According to DFT-r2SCAN, La2Pt8Cu2Al3Ga (Pm) has a density of 12.64 g/cm³, a mean distance to the nearest neighbour of 2.626 Å, a lattice constant a of 7.324 Å, a lattice constant b of 4.246 Å, a lattice constant c of 9.262 Å and a β of the conventional cell of 105.0 °.
At the r²SCAN+D3(BJ) level, Sb2OSTe (No. 12) shows a density of 5.639 g/cm³, a mean distance to the nearest neighbour of 2.353 Å, a lattice constant a of 11.74 Å, a lattice constant b of 4.124 Å, a lattice constant c of 10.47 Å and a β of the conventional cell of 103.1 °.